1. AgAuPdY (#119), (100) facet, 8.3 Å slab: r2SCAN+SOC (remark: doubtful: it includes the strain energy of another functional's geometry) surface energy σ 1.19 J m-2
2. CaAuAgIn (F-43m), (110) surface, 4.9 Å film: hybrid DFT (HSE06) (remark: doubtful: it includes the strain energy of another functional's geometry) surface energy σ 0.60 J m-2
3. SnAuPd (#107), (110) facet, 10.0 Å slab: DFT-PBEsol surface energy σ 0.64 J m-2
4. LaAs₂ (#14), (001) facet, 15.2 Å slab: DFT-PBEsol surface energy σ 1.03 J m-2
5. Cd₆S₂Se₃Te (#157), (10-10) facet, 6.4 Å slab: DFT-PBEsol surface energy σ 0.35 J m-2
6. GaAlS2Se (Cm), (010) surface, 5.6 Å film: WC (remark: doubtful: it includes the strain energy of another functional's geometry) surface energy σ 0.59 J m-2
7. CuKSe (#194), (11-20) facet, 4.1 Å slab: DFT (r2SCAN) surface energy σ 0.35 J m-2
8. FeZn2 (I41/amd), (001) surface, 16.3 Å film: DFT-PBEsol surface energy σ 1.99 J m-2
9. Al₂SiTe (#122), (110) facet, 14.7 Å slab: r2SCAN+SOC (remark: doubtful: it includes the strain energy of another functional's geometry) surface energy σ 0.74 J m-2
10. SnMgSr (#62), (010) facet, 9.7 Å slab: PET-OMAD-S (machine-learned potential) surface energy σ 0.75 J m-2
11. NaIO₃ (#62), (100) facet, 9.6 Å slab: DFT-PBEsol surface energy σ 0.30 J m-2
12. RhLaGe (#12), (001) facet, 5.2 Å slab: PET-OMat-S (machine-learned potential) surface energy σ 0.59 J m-2
13. AlInAsSb (#156), (11-20) facet, 4.3 Å slab: DFT-PBEsol surface energy σ 0.43 J m-2
14. Al₄P₂AsSb (#156), (11-20) facet, 4.0 Å slab: PBEsol+D3(BJ) (remark: doubtful: it includes the strain energy of another functional's geometry) surface energy σ 0.83 J m-2
15. HfB (#63), (001) facet, 11.2 Å slab: DFT (r2SCAN) surface energy σ 2.82 J m-2
16. MoNb₆ (#12), (100) facet, 15.3 Å slab: PET-OMAD-S (machine-learned potential) surface energy σ 2.39 J m-2
17. Nb₂BaO₆ (#12), (010) facet, 7.8 Å slab: hybrid DFT (HSE06) surface energy σ 0.63 J m-2
18. PbSe (#194), (11-20) facet, 8.4 Å slab: DFT (r2SCAN) surface energy σ 0.30 J m-2
19. GaAl₂PAs₂ (#44), (010) facet, 17.8 Å slab: DFT (r2SCAN) surface energy σ 0.89 J m-2
20. Sn₄Au (#88), (110) facet, 6.6 Å slab: DFT (r2SCAN) surface energy σ 0.35 J m-2
21. Rb2LiCrI6 (P-3m1), (10-10) surface, 6.8 Å film: PET-OMat-S (machine-learned potential) surface energy σ 0.04 J m-2
22. Si4CGe3 (P3m1), (11-20) surface, 7.4 Å film: DFT-PBEsol surface energy σ 0.60 J m-2
23. YBiSe (P4/nmm), (100) surface, 10.6 Å film: MACE-MPA-0 (machine-learned potential) surface energy σ 0.39 J m-2
24. Ga₂IrCr (#225), (110) facet, 8.5 Å slab: PET-OMat-S (machine-learned potential) surface energy σ 1.01 J m-2
25. Al₄CoRh₂Ir (#166), (10-10) facet, 3.6 Å slab: MACE-MPA-0 (machine-learned potential) surface energy σ 2.27 J m-2
26. W₃GeSi₅ (#107), (110) facet, 9.1 Å slab: optB88-vdW (remark: doubtful: it includes the strain energy of another functional's geometry) surface energy σ 2.17 J m-2
27. IrMgSrO₆ (#149), (11-20) facet, 7.8 Å slab: MACE-MPA-0 (machine-learned potential) surface energy σ 0.53 J m-2
28. YAg8 (I4/mmm), (110) surface, 6.2 Å film: r2SCAN+D3(BJ) (remark: doubtful: it includes the strain energy of another functional's geometry) surface energy σ 1.23 J m-2
29. Cu₃Ni₈ (#12), (100) facet, 7.5 Å slab: DFT (r2SCAN) surface energy σ 2.54 J m-2
30. Os₂YSi₂ (#139), (100) facet, 4.1 Å slab: r2SCAN+SOC (remark: doubtful: it includes the strain energy of another functional's geometry) surface energy σ 2.48 J m-2
31. SnAu₃Mg₂Sr₃ (#38), (010) facet, 6.7 Å slab: DFT (r2SCAN) surface energy σ 0.81 J m-2
32. V₅Ti (#65), (100) facet, 8.6 Å slab: rVV10 (remark: doubtful: it includes the strain energy of another functional's geometry) surface energy σ 2.49 J m-2